Simulation summary

O interstitial near the interface of SiO2 on both c-plane faces of 4H-SiC (model no. 3), 5.6 Å into the 4H-SiC from interface 1, the Si face, (0001), of 4H-SiC against SiO2, bonded to 1 C + 2 Si at charge +2, bonded to 4 Si at charge -2 by TASK (remark: one site in one model; its depth differs with its charge; the same calculation in HSE06 missed its lab check) → transition level above valence band of 4H-SiC (+1/0) 0.08 eV, transition level above valence band of 4H-SiC (0/-2) 2.21 eV